Computed values

Within r2SCAN+rVV10, SiH(NMe2)3 adsorbed on α-cristobalite SiO2(101) with 4.9 Si-CH3 per nm² (coverage 0.61 per nm², intact) (remark: not checked against measurements) is found to have an adsorption energy, defined as E(adsorbate/surface) − E(surface) − E(free adsorbate) of -0.60 eV.
Within DFT (r2SCAN), a Si dangling bond (backed by one Ge, one O and one Si) with added OH near the interface of HfO2/SiO2 on Si0.75Ge0.25(001) strained to Si (0.6 Å into the Si0.75Ge0.25 from interface 1, the upper (001) face of Si0.75Ge0.25 against SiO2) (remark: one site in one model; the site was built around H, so may be tight; a lower structure may be missing; not checked against measurements) is found to have a passivation reaction energy (negative if exothermic) exchanging atoms with O2 molecules and H2 molecules (Fermi level at mid-gap of Si0.75Ge0.25) of -4.49 eV and a passivation reaction energy (negative if exothermic) from H2O, releasing 1/2 H2 (Fermi level at mid-gap of Si0.75Ge0.25) of -2.00 eV.
Within PBEsol (partly with r2SCAN force constants) + T-matrix, La on Ga's site in zinc-blende GaP (F-43m) (neutral) (remark: not checked against measurements; from a small supercell, whose images affect the defect strongly; rough, as an atom is too loosely held to be harmonic) is found to have a resonance frequency for phonon scattering of 0.91 THz.
An O atom (bonded to 2 Ga and 2 Zn; 2.83 Å from the defect) at an O vacancy holding one H (charge +1; as H on metal; the missing O was bonded to 2 In, 1 Ga and 1 Zn; nearest metals In at 2.1 Å, Zn at 2.2 Å, Ga at 2.2 Å, In at 2.8 Å and Ga at 3.3 Å) in amorphous InGaZnO$_4$ generated with a cooling rate of 3 K/ps was studied in LAK on r2SCAN geometries (remark: such values missed their lab check; a learned potential made the glass; includes a lasting rearrangement of the glass), where its ¹⁷O quadrupole coupling C_Q (eQV_zz/h) equals 2.92 MHz.
an adsorbed Ru atom on Al/Ru-terminated RuAl(110) (CsCl type) (ideal cut) was studied in RPBE (remark: not checked against measurements; its lowest form is Ru on Al's site plus Al adatom; uses lower magnetic states in which it wasn't relaxed), where its effective formation energy E$_f$,eff at T = 300 °C, referenced to the stoichiometric bulk equals 1.28 eV.
Within optB88-vdW//rev-vdW-DF2, SiHCH$_3$* → CH$_3$* + SiH* on Ni-terminated δ-Ni$_2$Si(100) (b < a < c) (remark: the same calculation in rev-vdW-DF2 missed its lab check) is found to have a forward activation barrier from the adsorbed reactant of 0.99 eV.
The Ni$_{Sn}$ defect in rutile tin dioxide (neutral, 1e20 defects/cm³, averaged over directions) was studied in r2SCAN + T-matrix and Boltzmann transport (remark: this method missed its lab check), where its lattice contribution to the thermal conductivity at 200 K equals 60.2 W/(m·K), its lattice contribution to the thermal conductivity at 400 K equals 28.7 W/(m·K) and its lattice contribution to the thermal conductivity at 600 K equals 18.9 W/(m·K).
Within DFT (PBEsol), the band of the Ga-O stretch of OH bonded to Ga (mixed with the motion of the slab's own bonds; 6 modes per cell) on GaAs(110) fully covered with Ga–OH and As–H groups (one adsorbate per top-layer Ga or As) (1.4 nm² cell) (remark: not checked against measurements) is found to have an IR intensity per cell from the dynamic dipole normal to the surface of 93 km/mol.
the formation of AlF* and N(CH$_3$)$_2$* from Al(N(CH$_3$)$_2$)F* on the Al-terminated (110) facet of γ-phase TiAl was studied in optB88-vdW//rev-vdW-DF2 (remark: this method puts whole depositions too far uphill), where its energy change of the surface reaction, each species adsorbed on its own equals 0.43 eV.
Within transition-state theory on r2SCAN+rVV10, a single Cu adatom on one layer of pseudomorphic Nb on Mo(110) (remark: not checked against measurements; the added element's arrangement is assumed) is found to have a per-path rate constant for hopping in the lowest-barrier direction at 25 °C of 7e+07 s⁻¹, a per-path rate constant for hopping in the lowest-barrier direction at 100 °C of 5e+08 s⁻¹, a per-path rate constant for hopping in the lowest-barrier direction at 250 °C of 4.7e+09 s⁻¹ and a per-path rate constant for hopping in the lowest-barrier direction at 400 °C of 1.6e+10 s⁻¹.
An O atom (neighbours In at 2.15 Å (which has 6 O), In at 2.22 Å (6 O), In at 2.26 Å (6 O), In at 2.34 Å (5 O); 3.87 Å from the defect) at an O vacancy (charge +2; the missing O was bonded to 3 In and 1 Zn; nearest metals In at 2.5 Å, In at 2.5 Å, In at 2.6 Å, Zn at 2.7 Å and In at 3.3 Å) in amorphous InGaZnO_x (In/Ga/Zn molar ratio 10/1/1) (1 eV broadening, energy scale calibrated to ZnO's measured peak) was studied in r2SCAN with a full core hole (remark: such values missed their lab check; a learned potential made the glass), where its O K-edge absorption onset at a cross section of 0.25 Mb equals 531.58 eV, its center of mass of the O K-edge XAS spectrum between 528 and 548 eV equals 537.88 eV, its energy of the 1st of 3 peaks in the oxygen K-edge X-ray absorption spectrum equals 533.3 eV, its O K-edge XAS peak position (peak 2 of 3) equals 538.0 eV and its O K-edge XAS peak energy E$_{peak}$ (3rd of 3) equals 546.2 eV.
Within ωB97M-V//ωB97X-D3(BJ), the gas-phase ion-pair formation e⁻ + AlMe2(StBu) → AlMe2⁺ + StBu⁻ + e⁻ (remark: not checked against measurements) is found to have a thermochemical onset at 0 K of 8.01 eV.
A surface Hf atom (bonded to 4 F and 4 O; 2.3 Å below the adsorbate-free surface's top heavy atom) beside intact adsorbed EtOH on fluorinated monoclinic HfO2(-111), with 18.3 F per nm² (coverage 0.76 per nm²) was studied in r2SCAN on r2SCAN+rVV10 geometries (remark: the surface is metastable, as it has a lower form; a bond of the surface opens), where its ground-state QTAIM charge of Hf equals 2.73 e and its QTAIM charge of Hf in the presence of the core hole, including the hole's charge equals 2.92 e.
Within B3LYP-D4/C-PCM with no outer waters, the aqueous [PtCl3(OH)2(H2O)]⁻ ion (octahedral, singlet) (remark: a species may have a lower form) is found to have a shortest bonded Pt–Cl distance of 2.359 Å, a max. Pt-Cl bond distance of 2.377 Å, a shortest Pt–OH bond length of 1.969 Å, a longest Pt–O(hydroxo) distance of 2.010 Å and a Pt–OH2 bond length of 2.126 Å.
Within harmonic transition-state theory on rev-vdW-DF2, H$_2$* + F* → HF* + H* on TiN (100), mixed N–Ti terminated surface (remark: this method missed its lab check on barriers; freeing the products takes more than this barrier; DFT didn't follow the whole path; a reactant or product has no intact minimum) is found to have a lg(k$_f$/s⁻¹) at 200 °C, site-normalised, unit coverages of -2.9, a lg(k$_f$/s⁻¹) at 300 °C, site-normalised, unit coverages of -0.3 and a lg(k$_f$/s⁻¹) at 400 °C, site-normalised, unit coverages of 1.5.
the reaction TiCpCl3* → Ti(cyclo[CCHCHCHCH])Cl3* + H* on Si-terminated C49-TiSi2(021) (axes a < c < b) was studied in RPBE//rev-vdW-DF2 (remark: this method puts whole depositions too far uphill), where its energy change of the surface reaction, each species adsorbed on its own equals -0.66 eV.